With DFT-r2SCAN, we obtain for the Ta-Fe compound TaFe2 (Fd-3m, No. 227) a volume of 13.4 Å³ per atom.
Calculations on the aluminum neptunium oxide Al2Np2O5 (P4/mmm, No. 123) with r2SCAN shifted to the HSE06 gap yield a theoretical onset above band gap of 0.24 eV, an onset of direct absorption at 10 per μm of 2.42 eV, a direct absorption at 589 nm of 4.1 per μm and an efficiency of an ideal solar cell 0.5 μm thick by direct absorption of 20.8 %.
With r2SCAN+U, we obtain for the europium chromium oxide Eu2CrO3 (Immm, No. 71) a resistivity times mean free path along worst axis of 245 ×10⁻¹⁶ Ω m².
With DFT-r2SCAN, we obtain for the titanium tantalum vanadium boride TiTa2V2B6 (Cmmm, No. 65) an interband ε2 (3 eV) of 16 and an interband ε2 (5 eV) of 11.